DFT results

Crystal; Space group; System; Theory; Ga-N bond length (most elongated bond of this type) under a tensile strain of 0% [Å]; Ga-N bond length (most elongated bond of this type) under a tensile strain of 1% [Å]; Ga-N bond length (most elongated bond of this type) under a tensile strain of 2.5% [Å]; Ga-N bond length (most elongated bond of this type) under a tensile strain of 5% [Å]; Ga-N bond length (most elongated bond of this type) under a tensile strain of 7.5% [Å]; Ga-N bond length (most elongated bond of this type) under a tensile strain of 10% [Å]
GaN; P63mc; wurtzite structure, under a constant hydrostatic pressure of 8 GPa, in tension along [2-1-10], other stresses relaxed, stress and strain counted from the hydrostatic state; r2SCAN meta-GGA; 1.924; 1.929; 1.936; 1.950; 1.966; 1.982